Computed values

Compound, Case, Theory, Remark, Result
"loss of one H atom from adsorbed CH3 to the Mo(110) surface, leaving CH2* and H*", -, r²SCAN+rVV10//rev-vdW-DF2, the same calculation in rev-vdW-DF2 missed its lab check, forward activation barrier from the adsorbed reactant 0.68 eV
"loss of one H atom from adsorbed CH3C(O)2CHC(CH)O to the Ru(10-11) surface, leaving CH3C(O)2CHC(C)O* and H*", -, optB88-vdW//rev-vdW-DF2, the same calculation in rev-vdW-DF2 missed its lab check, forward activation barrier from the adsorbed reactant 0.54 eV
"loss of one I atom from adsorbed Al(CH3)I2 to the Cu(111) surface, leaving Al(CH3)I* and I*", -, optB88-vdW//rev-vdW-DF2, the same calculation in rev-vdW-DF2 missed its lab check, forward activation barrier from the adsorbed reactant 0.04 eV; transition-state energy relative to the gas-phase reactant -2.15 eV
decomposition of adsorbed SiOC(CF3)(CHC(CF3)(O)) to adsorbed hexafluoroacetylacetonate and an adsorbed silicon atom on Rh(111), hfac: hexafluoroacetylacetonate, rev-vdW-DF2, this method missed its lab check, forward activation barrier from the adsorbed reactant 0.68 eV
the reaction CH3CH2CH2C* → CH2CH2CH2C* + H* on Ir(111), -, rev-vdW-DF2, this method missed its lab check, forward activation barrier from the adsorbed reactant 0.68 eV
reaction TiCp2* → Ti(Cp)* + (Cp)* on Si-terminated C54-TiSi2(111), -, optB88-vdW//rev-vdW-DF2, the same calculation in rev-vdW-DF2 missed its lab check; DFT didn't follow the whole path, forward activation barrier from the adsorbed reactant 0.84 eV
H loss from N2H4* to give NH2NH* and H* on the N-terminated (10-11) facet of epsilon-TaN, -, RPBE//rev-vdW-DF2, -, forward activation barrier from the adsorbed reactant 0.50 eV; transition-state energy relative to the gas-phase reactant -0.67 eV
the reaction SiH2SiH2* → 2 SiH2* on Ni/Si-terminated NiSi(111), -, RPBE//rev-vdW-DF2, -, forward activation barrier from the adsorbed reactant 0.20 eV